Calculated properties

Task: estimate the LDA+U result for Zn4S3O in P-43m (remark: doubtful: it includes the strain energy of another functional's geometry).
Answer: mixing enthalpy with respect to F-43m ZnO and F-43m ZnS 72.74 meV per atom